Simulation summary

PET-OMat-S (machine-learned potential) run on Sc4CoNi3 [P4/mmm] finished: GH = 42.61 GPa, Young's modulus (Voigt–Reuss–Hill average) = 112.8 GPa, elastic stiffness constant C11 = 153.8 GPa, elastic stiffness constant C12 = 80.81 GPa, elastic stiffness constant C13 = 84.66 GPa, elastic stiffness constant C33 = 153.9 GPa
PET-OMat-S (machine-learned potential) run on Fe6SiSn2 [P-62m] finished: GH = 28.08 GPa, Young's modulus (Voigt–Reuss–Hill average) = 77.69 GPa, elastic stiffness constant C11 = 157.5 GPa, elastic stiffness constant C12 = 122.5 GPa, elastic stiffness constant C13 = 75.17 GPa, elastic stiffness constant C33 = 150.0 GPa
DFT-PBEsol run on Rb2ZrCl4Br2 [I4/m] finished: GH = 4.94 GPa, Young's modulus (Voigt–Reuss–Hill average) = 12.81 GPa, elastic stiffness constant C11 = 19.72 GPa, elastic stiffness constant C12 = 4.91 GPa, elastic stiffness constant C13 = 7.42 GPa
DFT-PBEsol run on Hg3Se2Te [Cc] finished: GH = 14.01 GPa, Young's modulus (Voigt–Reuss–Hill average) = 38.29 GPa, ν_VRH = 0.367, aggregate compressional wave velocity VP = 2.880 km/s, isotropic aggregate VS = 1.322 km/s, ΘD (elastic) = 141.7 K
DFT-PBEsol run on AlBiO4 [Cmmm] finished: GH = 90.92 GPa, Young's modulus (Voigt–Reuss–Hill average) = 233.8 GPa, ν_VRH = 0.286, aggregate compressional wave velocity VP = 6.414 km/s, isotropic aggregate VS = 3.513 km/s, ΘD (elastic) = 520.2 K
SevenNet-0 (machine-learned potential) run on NbIr3 [R-3m] finished: GH = 61.07 GPa, Young's modulus (Voigt–Reuss–Hill average) = 171.8 GPa, elastic stiffness constant C11 = 385.1 GPa, elastic stiffness constant C12 = 268.1 GPa, elastic stiffness constant C44 = 62.82 GPa, ν_VRH = 0.407
SevenNet-0+D3(BJ) (machine-learned potential) run on La3LuO4Bi4S8 [I4mm] finished: GH = 24.11 GPa, Young's modulus (Voigt–Reuss–Hill average) = 64.99 GPa, maximum zone-centre vibrational frequency of the computational cell = 553.7 1/cm, formation energy referenced to the P4/nmm phases of LuOBiS2 and LaOBiS2 = 6.232 meV per atom, ν_VRH = 0.348
MACE-MPA-0+D3(BJ) (machine-learned potential) run on RbHgBiBr6 [P312] finished: GH = 4.15 GPa, Young's modulus (Voigt–Reuss–Hill average) = 11.33 GPa, elastic stiffness constant C11 = 26.89 GPa, elastic stiffness constant C12 = 17.88 GPa, elastic stiffness constant C13 = 9.18 GPa, elastic stiffness constant C33 = 13.84 GPa
SevenNet-l3i5 (machine-learned potential) run on RuSnPb [Ima2] finished: GH = 21.14 GPa, Young's modulus (Voigt–Reuss–Hill average) = 58.84 GPa, maximum zone-centre vibrational frequency of the computational cell = 174.4 1/cm, formation energy referenced to the I4/mcm phases of RuSn2 and RuPb2 = 0.451 meV per atom, ν_VRH = 0.391, aggregate compressional wave velocity VP = 3.285 km/s
SevenNet-0 (machine-learned potential) run on MgY2Ni9 [R3m] finished: GH = 50.81 GPa, Young's modulus (Voigt–Reuss–Hill average) = 135.7 GPa, elastic stiffness constant C11 = 208.7 GPa, elastic stiffness constant C12 = 106.2 GPa, elastic stiffness constant C13 = 96.44 GPa, elastic stiffness constant C33 = 221.8 GPa
SevenNet-l3i5 (machine-learned potential) run on Mg4Pb4Te3SSe4 [P1] finished: GH = 18.63 GPa, Young's modulus (Voigt–Reuss–Hill average) = 48.84 GPa, maximum zone-centre vibrational frequency of the computational cell = 228.1 1/cm, formation energy referenced to the C2/m phases of MgPbSSe and MgPbTeSe = 1.124 meV per atom, ν_VRH = 0.311, aggregate compressional wave velocity VP = 3.277 km/s
PET-OMat-S (machine-learned potential) run on CePd2In8 [C2/m] finished: GH = 21.99 GPa, Young's modulus (Voigt–Reuss–Hill average) = 58.43 GPa, maximum zone-centre vibrational frequency of the computational cell = 162.4 1/cm, ν_VRH = 0.329, aggregate compressional wave velocity VP = 3.298 km/s, isotropic aggregate VS = 1.666 km/s